formula	case	theory	remark	electronic density of states near the Fermi level (within about 0.2 eV) [states/eV per atom]
PdAl2	(111) film, about 14 Å thick	rev-vdW-DF2	doubtful	0.416